Computed values

GGA-PBEsol run on Ti2PbC MAX phase (remark: not checked against measurements) finished: Fermi surface area (both spin channels included) = 24.0 Å⁻², average Fermi velocity = 4.98 ×10⁵ m/s, density of states at the Fermi level = 0.532 states/(eV atom)
LAK run on Li2AgIn [F-43m] (remark: not checked against measurements) finished: Fermi surface area (both spin channels included) = 31.6 Å⁻², average Fermi velocity = 11.7 ×10⁵ m/s, density of states at the Fermi level = 0.303 states/(eV atom)